DFT results

Compound, Method, Remark, Result
substitutional Zr at a site 2.1 Å below the Cu(111) surface, rev-vdW-DF2, this method missed its lab check on pure metals, substitution energy of Zr for Cu relative to bulk Zr and bulk Cu 0.34 eV; segregation energy ΔE_seg referenced to a like site 4.1 Å beneath the surface (negative values favour this site) -0.14 eV
substitutional S atom in the top layer of Ti(0001), rev-vdW-DF2, "this method missed its lab check on pure metals; magnetic, but relaxed without spin", "substitution energy of S for Ti (S referenced to gas-phase H2S minus H2, Ti to solid Ti) -2.97 eV; segregation energy ΔE_seg referenced to a like site 4.5 Å beneath the surface (negative values favour this site) -1.39 eV"